First-principles data

Crystal; Space group; Method; Remark; Formation energy from the elements [eV/atom]
K2VI5Br; I4mm; LDA; doubtful: it includes the strain energy of another functional's geometry; -1.37
BaPbGe2O6; No. 225; r2SCAN; -; -1.94
Au2AsPSe8; No. 81; MACE-MPA-0 (machine-learned potential); doubtful: it relaxed to a cell whose proportions differ from the given one's by over 8%; 0.04
Pd2Se3; No. 148; PBEsol; -; -0.29
Ru3Te2; No. 155; r2SCAN; -; 0.34
Bi2SSe2; No. 12; PBEsol; -; -0.35
PbCd2SeTe2; No. 8; optB86b-vdW; doubtful: it includes the strain energy of another functional's geometry; -0.32
cubic perovskite GeTiO3; -; TM; -; -2.09
Zn2Ga2N2SO; No. 6; LDA; doubtful: it includes the strain energy of another functional's geometry; -0.82
Zr2TiSe3Te3; No. 156; MS-PBEl; doubtful: it includes the strain energy of another functional's geometry; -1.08
ScCo2TaO6; No. 146; r2SCAN; -; -2.43
Sr2Pt3LiBi4; P-4m2; r2SCAN; -; -0.66